Computed values

| Compound | Space group | System | Method | Result | expt. |
|---|---|---|---|---|---|
| Fe38O39 | P-1, no. 2 | - | r2SCAN+U | volume 10.3 Å³ per atom | - |
| Ti4Ta2C5 | C2, no. 5 | non-spin-polarized | r2SCAN | shear modulus 172 GPa; Young's modulus 416 GPa | - |
| Ba2AgInP2F2 | P-4m2, no. 115 | - | AMSET (on r2SCAN's bands) | mobility of electrons in the cell 71.6 cm²/(V s); mobility of holes in the cell 14.8 cm²/(V s) | - |
| antiperovskite Fe3SnC | Pm-3m | (110) surface | r2SCAN | surface energy 1.54 J/m² | - |
| TiFeNi14 | P4/mmm | - | r2SCAN | density 8.86 g/cm³; energy above competing phases 43 meV/atom; cohesive energy 4.76 eV/atom; states at Fermi level 1.13 per eV per atom | - |
| CsTlSe2 | C2/c, no. 15 | - | r2SCAN | net moment 0.00 μB per atom | - |
| Fe3Zn4 | I4/mmm, no. 139 | - | r2SCAN | theoretical band gap 0.00 eV | - |
| Cd4Se3S | Pmn21 | (120) surface | r2SCAN+rVV10 | surface energy 0.46 J/m² | - |
| Fe3Co7 | C2/m, no. 12 | - | r2SCAN | theoretical band gap 0.00 eV | - |
| Mg3Rh2Cu | Cmmm, no. 65 | compare: elements | LDA | volume in LDA 14.12 Å³ per atom; formation energy in LDA -0.369 eV per atom | - |
| Ta4Mn3Os(001) surface | Pmmm, no. 47 | non-spin-polarized | r2SCAN | surface energy 2.93 J/m² | - |
| K2MnGe3O8 | R3m, no. 160 | - | HSE06 | Young's modulus in HSE06 82 GPa; shear modulus 31 GPa; bulk modulus 86 GPa; longitudinal sound speed 5.577 km/s | - |
| HfCu4Si2(001) surface | P4_2/mnm, no. 136 | - | r2SCAN | work function 4.69 eV | - |
| Sc3Mn4Ge4 | Immm, no. 71 | - | r2SCAN | energy of formation -0.59 eV per atom | - |
| rock-salt ScAs | Fm-3m, no. 225 | - | r2SCAN | density 4.85 g/cm³; cohesive energy 5.04 eV/atom; states at Fermi level 0.107 per eV per atom | cohesive energy = 945 kJ/mol (heats of formation) |
| Mn2CrSbO6 | R3 | - | r2SCAN+U | shear modulus 60 GPa; Young's modulus 160 GPa | - |